YCdIn₂ (C2/m, monoclinic) | GGA-PBEsol | electronic DOS in a window of about ±0.4 eV centered on the Fermi energy 0.371 states/eV per atom | highest Γ-point phonon frequency of the simulation cell 176.3 cm⁻¹